First-principles data

When bismuth oxyselenide [#139] (at 3 GPa) is calculated with HSE06@PBE, the calculated smallest direct gap is 2.202 eV.